Computed values

3C-SiC in F-43m, Cl on C's site, 3C polytype, charge +2, spin 1/2, about Td symmetry, nucleus: C with 4 Si at 1.87 to 1.89 Å, 3.57 Å from the atom with the most spin, mean of 6 alike / PBEsol on HSE06 geometries (remark: the cell is far too small for this state) / isotropic ¹³C hyperfine coupling a 18.3 MHz / axial ¹³C hyperfine coupling b (A∥ = a + 2b) -0.03 MHz / net spin on the atom (in its Voronoi cell) 0.003 electrons